DFT results

According to HSE06 (relaxed in HSE06), chlorine substituting for oxygen in amorphous InGaZnO4 generated with a cooling rate of 270 K/ps (at an O position whose bonds measured 1.87 and 1.98 Å to Zn and 2.08 and 2.22 Å to In before the defect was created) (remark: a learned potential made the glass; not checked against measurements; one site in one model; includes a lasting rearrangement of the glass) has a reaction energy of filling the O vacancy (negative if favourable) (from ½Cl2, charge 0 when empty and +1 when filled, Fermi level at the conduction band minimum) of -2.00 eV and a reaction energy of filling the O vacancy (negative if favourable) (from ½Cl2, charge +2 when empty and +1 when filled, Fermi level at the conduction band minimum) of -2.75 eV.
At the DD-PBE0 level, amorphous indium zinc oxide (2:1 In:Zn) with one O replaced by F (averaged across sites) (remark: a learned potential made the glass; not checked against measurements) shows a reaction energy of filling the O vacancy (negative if favourable) (from ½F2, charge +2 when empty and +1 when filled, Fermi level at the conduction band minimum) of -4.06 eV.
According to DD-PBE0, amorphous indium zinc oxide (5:1 In:Zn) with one O replaced by N (averaged across sites) (remark: a learned potential made the glass; not checked against measurements, and a related check on crystals missed; the sites that gave a value needn't be typical) has a reaction energy of filling the O vacancy (negative if favourable) (from ½N2, charge +2 when empty and -1 when filled, Fermi level at the conduction band minimum) of 1.35 eV and a reaction energy of filling the O vacancy (negative if favourable) (from ½N2, charge 0 when empty and -1 when filled, Fermi level at the conduction band minimum) of 0.99 eV.
At the HSE06 level, nitrogen substituting for oxygen in amorphous indium gallium zinc oxide (In:Ga:Zn = 2:1:2) (O site with bonds of 1.88 Å to Zn, 2.07 Å to Ga, and 2.16 and 2.34 Å to In before substitution) (remark: a learned potential made the glass; not checked against measurements, and a related check on crystals missed; one site in one model) shows a reaction energy of filling the O vacancy (negative if favourable) (from ½N2, charge 0 when empty and -1 when filled, Fermi level at the conduction band minimum) of 0.29 eV and a reaction energy of filling the O vacancy (negative if favourable) (from ½N2, charge +2 when empty and -1 when filled, Fermi level at the conduction band minimum) of 0.96 eV.
At the DD-PBE0 level, amorphous indium zinc oxide (1:3 In:Zn) with one O replaced by N (averaged across sites) (remark: a learned potential made the glass; not checked against measurements, and a related check on crystals missed; the sites that gave a value needn't be typical) shows a reaction energy of filling the O vacancy (negative if favourable) (from ½N2, charge 0 when empty and -1 when filled, Fermi level at the conduction band minimum) of 0.26 eV and a reaction energy of filling the O vacancy (negative if favourable) (from ½N2, charge +2 when empty and -1 when filled, Fermi level at the conduction band minimum) of 0.04 eV.
At the r²SCAN level, N_O in a-In2O3 (O site originally coordinated by three In atoms at 2.02, 2.10 and 2.16 Å) (remark: a learned potential made the glass; not checked against measurements, and a related check on crystals missed; one site in one model; in a larger cell the conduction band may take its electrons) shows a reaction energy of filling the O vacancy (negative if favourable) (from ½N2, charge 0 when empty and -1 when filled, Fermi level at the conduction band minimum) of 1.57 eV and a reaction energy of filling the O vacancy (negative if favourable) (from ½N2, charge +2 when empty and -1 when filled, Fermi level at the conduction band minimum) of 2.76 eV.
At the DD-PBE0 level, amorphous indium zinc oxide (1:2 In:Zn) with one O replaced by Cl (at an O position whose bonds measured 1.95 and 2.03 Å to Zn and 2.12 and 2.51 Å to In before the defect was created) (remark: a learned potential made the glass; not checked against measurements; one site in one model) shows a reaction energy of filling the O vacancy (negative if favourable) (from ½Cl2, charge 0 when empty and +1 when filled, Fermi level at the conduction band minimum) of -2.01 eV and a reaction energy of filling the O vacancy (negative if favourable) (from ½Cl2, charge +2 when empty and +1 when filled, Fermi level at the conduction band minimum) of -2.28 eV.
At the HISS level, N on O's site in amorphous In-Ga oxide (In:Ga = 1:2) (at an O site originally bonded to Ga at 1.90 Å, Ga at 1.90 Å, Ga at 1.97 Å, In at 2.54 Å) (remark: a learned potential made the glass; not checked against measurements, and a related check on crystals missed; one site in one model) shows a reaction energy of filling the O vacancy (negative if favourable) (from ½N2, charge 0 when empty and -1 when filled, Fermi level at the conduction band minimum) of -2.48 eV and a reaction energy of filling the O vacancy (negative if favourable) (from ½N2, charge +2 when empty and -1 when filled, Fermi level at the conduction band minimum) of -3.29 eV.
At the r²SCAN level, chlorine substituting for oxygen in amorphous indium gallium zinc oxide (In:Ga:Zn = 3:2:1) (O site, d(Ga–O) = 1.86, 1.95 Å and d(In–O) = 2.15 Å in the defect-free cell) (remark: a learned potential made the glass; not checked against measurements; one site in one model; includes a lasting rearrangement of the glass) shows a reaction energy of filling the O vacancy (negative if favourable) (from ½Cl2, charge 0 when empty and +1 when filled, Fermi level at the conduction band minimum) of -3.33 eV and a reaction energy of filling the O vacancy (negative if favourable) (from ½Cl2, charge +2 when empty and +1 when filled, Fermi level at the conduction band minimum) of -2.46 eV.
At the HISS level, N on O's site in amorphous In-Ga-Zn oxide (In:Ga:Zn = 2:1:3) (at an O site originally bonded to Zn at 1.85 Å, Zn at 2.10 Å, In at 2.15 Å) (remark: a learned potential made the glass; not checked against measurements, and a related check on crystals missed; one site in one model) shows a reaction energy of filling the O vacancy (negative if favourable) (from ½N2, charge 0 when empty and -1 when filled, Fermi level at the conduction band minimum) of 0.93 eV and a reaction energy of filling the O vacancy (negative if favourable) (from ½N2, charge +2 when empty and -1 when filled, Fermi level at the conduction band minimum) of 0.48 eV.
According to DD-PBE0, F on O's site in amorphous In-Ga-Zn oxide (In:Ga:Zn = 2:1:1) (at an O site originally bonded to Ga at 1.86 Å, Ga at 1.90 Å, In at 2.05 Å) (remark: a learned potential made the glass; not checked against measurements; one site in one model) has a reaction energy of filling the O vacancy (negative if favourable) (from ½F2, charge 0 when empty and +1 when filled, Fermi level at the conduction band minimum) of -3.95 eV and a reaction energy of filling the O vacancy (negative if favourable) (from ½F2, charge +2 when empty and +1 when filled, Fermi level at the conduction band minimum) of -4.66 eV.
At the HISS level, amorphous gallium zinc oxide (1:5 Ga:Zn) with one O replaced by Cl (O site, d(Ga–O) = 1.80, 1.82 Å and d(Zn–O) = 1.96 Å in the defect-free cell) (remark: a learned potential made the glass; not checked against measurements; one site in one model) shows a reaction energy of filling the O vacancy (negative if favourable) (from ½Cl2, charge 0 when empty and +1 when filled, Fermi level at the conduction band minimum) of -0.26 eV and a reaction energy of filling the O vacancy (negative if favourable) (from ½Cl2, charge +2 when empty and +1 when filled, Fermi level at the conduction band minimum) of -2.76 eV.
At the r²SCAN level, N_O in a-Ga2O3 (O site originally coordinated by three Ga atoms at 1.85, 1.85 and 1.96 Å) (remark: a learned potential made the glass; not checked against measurements, and a related check on crystals missed; one site in one model) shows a reaction energy of filling the O vacancy (negative if favourable) (from ½N2, charge 0 when empty and -1 when filled, Fermi level at the conduction band minimum) of 0.23 eV and a reaction energy of filling the O vacancy (negative if favourable) (from ½N2, charge +2 when empty and -1 when filled, Fermi level at the conduction band minimum) of -0.54 eV.
At the r²SCAN level, amorphous indium gallium oxide (1:1 In:Ga) with one O replaced by F (threefold O site in the pristine host, with Ga at 1.83 Å and In at 2.09 and 2.10 Å) (remark: a learned potential made the glass; not checked against measurements; one site in one model) shows a reaction energy of filling the O vacancy (negative if favourable) (from ½F2, charge 0 when empty and +1 when filled, Fermi level at the conduction band minimum) of -4.84 eV and a reaction energy of filling the O vacancy (negative if favourable) (from ½F2, charge +2 when empty and +1 when filled, Fermi level at the conduction band minimum) of -3.81 eV.
According to HISS, N on O's site in amorphous In-Ga-Zn oxide (In:Ga:Zn = 1:1:4) (mean over sites) (remark: a learned potential made the glass; not checked against measurements, and a related check on crystals missed; the sites that gave a value needn't be typical) has a reaction energy of filling the O vacancy (negative if favourable) (from ½N2, charge 0 when empty and -1 when filled, Fermi level at the conduction band minimum) of -0.26 eV and a reaction energy of filling the O vacancy (negative if favourable) (from ½N2, charge +2 when empty and -1 when filled, Fermi level at the conduction band minimum) of -1.31 eV.
According to DD-PBE0, amorphous indium zinc oxide (1:5 In:Zn) with one O replaced by N (site: O, original first shell: 3 Zn at 2.02/2.04/2.05 Å + 1 In at 2.30 Å) (remark: a learned potential made the glass; not checked against measurements, and a related check on crystals missed; one site in one model) has a reaction energy of filling the O vacancy (negative if favourable) (from ½N2, charge 0 when empty and -1 when filled, Fermi level at the conduction band minimum) of -0.24 eV and a reaction energy of filling the O vacancy (negative if favourable) (from ½N2, charge +2 when empty and -1 when filled, Fermi level at the conduction band minimum) of -0.68 eV.
At the HSE06 level, amorphous indium gallium oxide (3:1 In:Ga) with one O replaced by N (O site originally coordinated by Ga (2.01 Å) and three In (2.07, 2.08 and 2.28 Å)) (remark: a learned potential made the glass; not checked against measurements, and a related check on crystals missed; one site in one model) shows a reaction energy of filling the O vacancy (negative if favourable) (from ½N2, charge 0 when empty and -1 when filled, Fermi level at the conduction band minimum) of 0.95 eV and a reaction energy of filling the O vacancy (negative if favourable) (from ½N2, charge +2 when empty and -1 when filled, Fermi level at the conduction band minimum) of 1.55 eV.
At the DD-PBE0 level, chlorine substituting for oxygen in amorphous indium gallium zinc oxide (In:Ga:Zn = 1:3:6) (O site, d(Ga–O) = 1.82, 1.83 Å and d(Zn–O) = 1.98 Å in the defect-free cell) (remark: a learned potential made the glass; not checked against measurements; one site in one model) shows a reaction energy of filling the O vacancy (negative if favourable) (from ½Cl2, charge 0 when empty and +1 when filled, Fermi level at the conduction band minimum) of -0.18 eV and a reaction energy of filling the O vacancy (negative if favourable) (from ½Cl2, charge +2 when empty and +1 when filled, Fermi level at the conduction band minimum) of -2.51 eV.
According to r²SCAN, chlorine substituting for oxygen in amorphous indium gallium zinc oxide (In:Ga:Zn = 2:3:1) (oxygen position formerly bound to two gallium atoms at 1.88 and 2.02 Å, zinc at 2.12 Å and indium at 2.22 Å) (remark: a learned potential made the glass; not checked against measurements; one site in one model) has a reaction energy of filling the O vacancy (negative if favourable) (from ½Cl2, charge 0 when empty and +1 when filled, Fermi level at the conduction band minimum) of -2.02 eV and a reaction energy of filling the O vacancy (negative if favourable) (from ½Cl2, charge +2 when empty and +1 when filled, Fermi level at the conduction band minimum) of -1.18 eV.
At the HISS level, N on O's site in amorphous In-Ga-Zn oxide (In:Ga:Zn = 3:1:1) (at an O site originally bonded to Ga at 1.83 Å, In at 2.07 Å, In at 2.20 Å) (remark: a learned potential made the glass; not checked against measurements, and a related check on crystals missed; one site in one model) shows a reaction energy of filling the O vacancy (negative if favourable) (from ½N2, charge 0 when empty and -1 when filled, Fermi level at the conduction band minimum) of 1.27 eV and a reaction energy of filling the O vacancy (negative if favourable) (from ½N2, charge +2 when empty and -1 when filled, Fermi level at the conduction band minimum) of 0.31 eV.
At the HISS level, Cl on O's site in amorphous In-Ga-Zn oxide (In:Ga:Zn = 4:1:1) (at an O site originally bonded to Zn at 1.96 Å, In at 2.09 Å, In at 2.14 Å, In at 2.20 Å) (remark: a learned potential made the glass; not checked against measurements; one site in one model; includes a lasting rearrangement of the glass) shows a reaction energy of filling the O vacancy (negative if favourable) (from ½Cl2, charge 0 when empty and +1 when filled, Fermi level at the conduction band minimum) of -2.35 eV and a reaction energy of filling the O vacancy (negative if favourable) (from ½Cl2, charge +2 when empty and +1 when filled, Fermi level at the conduction band minimum) of -1.99 eV.
According to HISS, F on O's site in amorphous Ga-Zn oxide (Ga:Zn = 5:1) (at an O site originally bonded to Ga at 1.80 Å, Ga at 1.83 Å, Zn at 2.03 Å) (remark: a learned potential made the glass; not checked against measurements; one site in one model) has a reaction energy of filling the O vacancy (negative if favourable) (from ½F2, charge 0 when empty and +1 when filled, Fermi level at the conduction band minimum) of -3.23 eV and a reaction energy of filling the O vacancy (negative if favourable) (from ½F2, charge +2 when empty and +1 when filled, Fermi level at the conduction band minimum) of -5.86 eV.
At the HSE06 level, chlorine substituting for oxygen in amorphous indium gallium zinc oxide (In:Ga:Zn = 1:3:2) (O site originally coordinated by Ga (1.82 Å) and three Zn (1.99, 2.00 and 2.02 Å)) (remark: a learned potential made the glass; not checked against measurements; one site in one model) shows a reaction energy of filling the O vacancy (negative if favourable) (from ½Cl2, charge 0 when empty and +1 when filled, Fermi level at the conduction band minimum) of -1.09 eV and a reaction energy of filling the O vacancy (negative if favourable) (from ½Cl2, charge +2 when empty and +1 when filled, Fermi level at the conduction band minimum) of -1.47 eV.
At the DD-PBE0 level, N on O's site in amorphous In-Ga-Zn oxide (In:Ga:Zn = 1:4:1) (at an O site originally bonded to Ga at 1.83 Å, Ga at 1.92 Å, Ga at 2.15 Å) (remark: a learned potential made the glass; not checked against measurements, and a related check on crystals missed; one site in one model) shows a reaction energy of filling the O vacancy (negative if favourable) (from ½N2, charge 0 when empty and -1 when filled, Fermi level at the conduction band minimum) of -1.02 eV and a reaction energy of filling the O vacancy (negative if favourable) (from ½N2, charge +2 when empty and -1 when filled, Fermi level at the conduction band minimum) of -2.29 eV.